DFT results

| crystal | space group | method | remark | highest-frequency Γ mode without LO–TO splitting [1/cm] |
|---|---|---|---|---|
| BaAu2SnSb | I-4m2 | PET-OMAD-S (machine-learned potential) | without LO-TO splitting | 131 |
| AlBiSe | P2$_{1}$/m | rVV10 | without LO-TO splitting | 365 |
| MgY$_{4}$Te$_{5}$ | I4/m | PBEsol | without LO-TO splitting | 212 |
| Na$_{2}$ThAg$_{2}$Se$_{4}$ | C2/m | PBEsol | without LO-TO splitting | 182 |
| TiAu$_{3}$Zn$_{3}$ | R$\bar{3}$ | MACE-MPA-0 (machine-learned potential) | without LO-TO splitting | 197 |
| Fe2Al | I41/amd | PET-OMat-S (machine-learned potential) | without LO-TO splitting | 365 |
| La$_{3}$Bi$_{2}$Se | P$\bar{3}$m1 | r2SCAN | without LO-TO splitting | 146 |
| Au$_{3}$In$_{3}$Sn | R$\bar{3}$ | PET-OMat-S (machine-learned potential) | without LO-TO splitting | 136 |
| InSn3Bi | P21/m | PBEsol | without LO-TO splitting | 100 |
| Sr$_{3}$Al$_{2}$Sn$_{4}$ | C2/m | PBEsol | without LO-TO splitting | 257 |
| SbPS4 | C2221 | PBEsol | without LO-TO splitting | 601 |
| MgYPt$_{2}$ | Fm$\bar{3}$m | SevenNet-l3i5 (machine-learned potential) | without LO-TO splitting | 221 |
| MgPb$_{3}$S$_{2}$Se$_{2}$ | R$\bar{3}$m | PBEsol | without LO-TO splitting | 244 |
| CsTlTe | P3m1 | PET-MAD-S 1.6 (machine-learned potential) | without LO-TO splitting | 97 |
| Nb$_{2}$WMo$_{4}$ | Fmm2 | PBEsol | without LO-TO splitting | 262 |
| In$_{4}$GaP$_{2}$As$_{3}$ | C2 | PBEsol | without LO-TO splitting | 339 |
| YPt$_{4}$Ge | Pmma | PET-OMAD-S (machine-learned potential) | without LO-TO splitting | 242 |
| Mg$_{2}$Cd$_{3}$Se$_{2}$Te$_{3}$ | Imm2 | PBEsol | without LO-TO splitting | 288 |
| Pt$_{2}$Pd$_{8}$Bi | C2/m | PBEsol | without LO-TO splitting | 198 |
| CoPS | Pca2$_{1}$ | SevenNet-0 (machine-learned potential) | without LO-TO splitting | 362 |
| TiMnFePt | F-43m | PET-OMat-S (machine-learned potential) | without LO-TO splitting | 233 |
| Pd$_{4}$AuZn$_{5}$ | P4/mmm | PBEsol | without LO-TO splitting | 214 |
| WMo$_{2}$Cr | P4/mmm | SevenNet-0 (machine-learned potential) | without LO-TO splitting | 186 |
| Li$_{4}$BaAs$_{2}$ | R$\bar{3}$m | SevenNet-l3i5 (machine-learned potential) | without LO-TO splitting | 355 |